Computed values

tetragonal NbTiO4 [I-4m2] was studied in DFT-PBEsol, where its density of states within about 0.2 eV of the Fermi level equals 0.633 states/eV per atom, its spin polarisation near the Fermi level equals 51.88 % and its largest spin moment on one atom equals 0.391 μB.